Computed values

(110)-oriented orthorhombic platinum silicide surface (space group Pnma), slab thickness = 6.1 Å / HSE06 hybrid DFT / work function 5.0 eV [observed: PtSi (Pnma): work function 5.4 eV (approximate mid-value of reported values)]